DFT results

* ScAlO3 (Cm), Ti substituting for Sc (4-fold site), 25% Ti: DFT (PBEsol) total magnetic moment per cell 1 Bohr magnetons, maximum local spin moment 0.559 Bohr magnetons